DFT results

compound & functional & relative total energy (P42/mnm phase taken as zero) [meV atom⁻¹] \\
\hline
B3 magnesium monosulfide & LDA & -24.21 \\